First-principles data

HSE06 run on P on C's site near the interface of SiO2 on 4H-SiC(11-20), 2.1 Å into the 4H-SiC from interface 1 (remark: one site in one model; this method missed its lab check) finished: defect level (+1/0) above E_V of 4H-SiC = 1.38 eV, defect level (0/-1) above E_V of 4H-SiC = 2.31 eV